CePt₄In (111) [F-43m], top layer Ce, then Pt by DFT-r2SCAN → work function 3.49 eV
TaNbInC [P-6m2], (10-10) surface, ending in In (out of Ta2In) over 2 Nb (out of Nb2In) and 2 C by DFT-r2SCAN → work function 3.98 eV
LaFeRhGe₂ (001) [I-4m2], top layer half a plane of La, then Ge by DFT-r2SCAN → work function 2.18 eV
La₂Pd₂In (110) [P4/mbm], top layer half a plane of Pd, then La₂Pd₂ by DFT-r2SCAN → work function 3.56 eV
CsScCl₃ (10-10) [P6₃/mmc], top layer CsCl, then 2 Cl by r²SCAN+rVV10 → work function 1.31 eV
La₂RuRh₃P₄ (100) [P-4m2], top layer LaRh₂P₂, then LaRuRhP₂ by DFT-r2SCAN → work function 3.93 eV
CoSn-type RhPb (0001), top layer half a plane of Pb, then Rh₃Pb by DFT-r2SCAN → work function 4.18 eV
ScTiNi₂Sn₂ (01-12) [R3m], top layer 2 Sn, then 2 Ni by DFT-r2SCAN → work function 4.65 eV
Ba₃Zn₂P₄ (20-1) [C2/m], top layer half a plane of Ba, then P by r²SCAN+rVV10 → work function 1.83 eV
BaTaS3 [P63/mmc], (21-30) surface, ending in half a plane of S over S (out of BaS), Ba (out of BaS), half a plane of S and 2 Ta by DFT-r2SCAN → work function 3.58 eV
ThCo₂Sn₂ (001) [P4/nmm], top layer half a plane of Sn, then Co by DFT-r2SCAN → work function 4.35 eV
MoMnAs₂ (011) [Pmn2₁], top layer As, then As and 2 Mo by DFT-r2SCAN → work function 4.74 eV
Sr₂LaMg₉ (10-11) [R-3m], top layer Mg, then 2 Mg, Mg and 2 Mg by DFT-r2SCAN → work function 3.66 eV
brezinaite (Cr₃S₄) [C2/m], (001) face, top layer S, then Cr by DFT-r2SCAN → work function 5.45 eV
La2PtCuSn4 [Amm2], (113) surface, ending in half a plane of Cu over Pt by DFT-r2SCAN → work function 3.83 eV
L12 Cu₃Ag (100), top layer 2 Cu, then CuAg by DFT-r2SCAN → work function 4.49 eV
SrRh2 [Fd-3m], (100) surface, ending in half a plane of Rh over Sr by DFT-r2SCAN → work function 3.17 eV
titanium digermanide (10-10) [P6₂22], top layer half a plane of Ti, then 2 Ge by DFT-r2SCAN → work function 3.98 eV
CsCl-type ScMg (111), top layer Mg, then Sc by DFT-r2SCAN → work function 3.51 eV
Ta₄MoFe (001) [P4/mmm], top layer half a plane of Fe, then Ta by DFT-r2SCAN → work function 4.27 eV
Ca13Rh2 [P-1], (10-3) surface, ending in Ca (out of Ca13Rh2) over Ca12Rh2 (out of Ca13Rh2) and Ca13Rh2 by DFT-r2SCAN → work function 2.76 eV
NbSe3 [P21/m], (100) surface, ending in Se over Se, Nb, Se, Se, Se, Se and Nb by r²SCAN+rVV10 → work function 4.36 eV
La3AgZn2 [P4/mmm], (103) surface, ending in La3AgZn2 over La3AgZn2 by DFT-r2SCAN → work function 3.10 eV
Sr₂Ru₂Ge₂N (100) [C2/m], top layer half a plane of N, then Sr by DFT-r2SCAN → work function 2.36 eV
YFeCo₃B (10-10) [P6/mmm], top layer Y₂Co₂, then FeB by DFT-r2SCAN → work function 3.67 eV
Mg6Si2N [Fm-3m], (110) surface, ending in half a plane of Mg over Mg2Si2N by DFT-r2SCAN → work function 3.03 eV
Pd₃Bi (010) [Pmma], top layer PdBi, then 2 Pd by DFT-r2SCAN → work function 4.16 eV
ThIn₃ (111) [Pm-3m], top layer ThIn₃, then ThIn₃ by DFT-r2SCAN → work function 3.86 eV
Sc₅Al (001) [Cmmm], top layer 3 Sc, then Sc₂Al by DFT-r2SCAN → work function 3.28 eV
La₄As₃ (211) [I-43d], top layer half a plane of La, then La and As by r²SCAN+rVV10 → work function 2.57 eV
NbTe4 [P4/mcc], (210) surface, ending in Te over Te, half a plane of Te and Te by r²SCAN+rVV10 → work function 4.21 eV
Sr3Ag4Sb4 [Immm], (100) surface, ending in Sr3Ag4Sb4 over Sr3Ag4Sb4 by r²SCAN+rVV10 → work function 3.79 eV